PBE predicts that InGa2P2As in Imm2, orthorhombic has a calculated minimum direct band gap of 0.468 eV.